Computed values

C54 RuAl₂ (under 4 GPa) was studied in DFT (PBEsol), where its maximum first-shell bond length around ruthenium equals 2.697 Å and its (V − V_0)/V_0 equals -2.104 %. ruthenium diboride (space group Pmmn) (-0.5% (010) biaxial strain) was studied in r2SCAN meta-GGA, where its maximum first-shell bond length around ruthenium equals 2.262 Å and its lattice strain perpendicular to the (010) planes equals 0.305 %. Ta₅Ru (space group Cmmm) (uniaxial [100] strain of +4.5%) was studied in r2SCAN meta-GGA, where its maximum first-shell bond length around ruthenium equals 2.906 Å and its mean transverse strain ε_trans equals -1.283 %. RuPtO₄ (space group Cmmm) was studied in r2SCAN meta-GGA, where its maximum first-shell bond length around ruthenium equals 1.979 Å. Within DFT (PBEsol), Pt₂Ni₂CuRu₃ (space group Fmmm) (-1% (001) biaxial strain) is found to have a maximum first-shell bond length around ruthenium of 2.663 Å and a lattice strain perpendicular to the (001) planes of 1.206 %. Within r2SCAN meta-GGA, YRuCu (space group Imma) (+2% (001) biaxial strain) is found to have a maximum first-shell bond length around ruthenium of 2.646 Å and a lattice strain perpendicular to the (001) planes of -2.442 %. Ti₅Ru (space group Cmmm) (uniaxial [100] strain of +2%) was studied in r2SCAN meta-GGA, where its maximum first-shell bond length around ruthenium equals 2.773 Å and its mean transverse strain ε_trans equals -0.501 %.